Compound	Space group	Theory	Remark	Formation energy from the elements [eV atom⁻¹]
orthorhombic Co$_{5}$Si$_{3}$	No. 65	DFT-r2SCAN	doubtful	-0.4
orthorhombic Ga$_{4}$B$_{2}$P$_{4}$SbAs	No. 21	DFT-PBEsol	-	-0.1